Simulation summary

With rev-vdW-DF2, we obtain for Ga4TeSe3 in Cm, monoclinic a volume per atom of 27 Å³/atom.
With r2SCAN, we obtain for GeSnSTe in R3m, rhombohedral (applied [11-20]–[0001] shear of +3.6%) a ΔE vs. the undeformed cell of 2.947 meV per atom and a shear stress τ of 0.974 GPa.